{"formula": "reaction Ti(N(CH3)2)2Cl2(g) + 6 SiH3Cl(g) → TiSi2(s) + 4 SiH2Cl2(g) + 2 CH3NCH2(g) + 6 H2(g)", "xc": "CCSD(T) with measured sublimation enthalpies and rev-vdW-DF2's formation energy of the solid", "ΔH_r at 298 K [eV]": 1.56}
{"formula": "sapphire (alumina)", "case": "La at the Al position complexed with Hf at the Al position, charge 0, spin 1/2, about C3 symmetry, nucleus: La with 9 O at 2.16 to 2.98 Å, part of the defect, 3.0 Å from the atom with the most spin", "xc": "PBEsol on HSE06 geometries", "remark": "hardly checked against measurements for such a metal; the isotropic part lacks core polarization", "¹³⁹La isotropic hyperfine coupling constant [MHz]": 26.0, "anisotropic ¹³⁹La hyperfine coupling constant b (A∥ = a + 2b) [MHz]": 8.74}
{"formula": "amorphous Ga-Zn-O with Ga:Zn = 1:2", "case": "O atom (bonded to 1 Ga and 3 Zn; 3.75 Å from the defect) at an O vacancy holding one H (charge -1; as H on metal; the missing O was bonded to 1 Ga and 3 Zn; nearest metals Ga at 1.7 Å, Zn at 1.9 Å, Zn at 2.1 Å, Zn at 2.3 Å and Ga at 3.5 Å)", "xc": "HSE06 on r2SCAN geometries", "remark": "such values missed their lab check; a learned potential made the glass; metals trap two of the electrons, and in HSE06 such forms are almost never as stable as charge +1", "¹⁷O C_Q [MHz]": -2.06}
{"formula": "amorphous indium gallium zinc oxide with an atomic ratio of In:Ga:Zn = 1:3:2", "case": "O atom (bonded to 1 In, 1 Ga and 2 Zn at 1.86 to 2.20 Å), defect-free, quenched sample 6", "xc": "r2SCAN with semicore states", "remark": "such values missed their lab check; a learned potential made the glass", "¹⁷O C_Q [MHz]": 4.34}
{"formula": "clean NiAl(110) surface", "case": "ordered monolayer of the phosphonic acid C6H7O3P (R-PO(OH)2 → RPO3* + H2, R = phenyl)", "xc": "r2SCAN+rVV10 on rev-vdW-DF2 geometries", "remark": "this kind of calculation missed its lab check; at one density or more, the molecules pull a cation off the surface, and may etch it", "surface coverage giving the lowest energy per molecule, out of 3.46 and 4.33 [molecules/nm²]": 3.46}
{"formula": "lone Sb adatom on stepped Ru(0001) at the B step (triangular microfacet)", "xc": "transition-state theory on r2SCAN+rVV10 with PBEsol's prefactor", "remark": "this method missed its lab check on barriers; the slab's magnetism may be an artefact", "hop frequency per pathway for crossing the descending step at 25 °C [s⁻¹]": 9.2, "hop frequency per pathway for crossing the descending step at 100 °C [s⁻¹]": 1700, "hop frequency per pathway for crossing the descending step at 250 °C [s⁻¹]": 630000, "hop frequency per pathway for crossing the descending step at 400 °C [s⁻¹]": 1.7e+07}
{"formula": "(0001)-oriented wurtzite Al0.75Y0.25N between shorted (110)-oriented molybdenum electrodes", "case": "8 cation planes thick, ordered alloy with zigzag chains of the rarer cation, bcc Mo strained to fit the film, single domain", "xc": "TASK on r2SCAN+rVV10 geometries", "remark": "the same calculation in r2SCAN+rVV10 missed its lab check; the electrode is strained by up to 5.1%; an interface reacted; includes any change in the interface's bonding", "ΔΦ_B for electrons (P away from electrode − P toward electrode) [eV]": -0.77}
{"formula": "a-SiO2 (1 OH per 6 Si, Si36O75H6 supercell)", "case": "reaction Si-OH + CH3OH → Si-OCH3 + H2O of one molecule with one Si-OH bond, at one 1.61 Å bond picked as typical, with the attacked Si bonded to 4 O, and the leaving O to 1 H and 1 Si at an angle of 123° to the bond", "xc": "transition-state theory on r2SCAN+rVV10", "remark": "not checked against measurements; the glass is a bond-switching model; other bonds change too; may be several orders of magnitude too high; includes the molecule's move from another atom, where it may react more easily; no tunnelling or back reaction", "log10 of the rate constant in s⁻¹ from the pre-reaction complex at 25 °C": -14.6}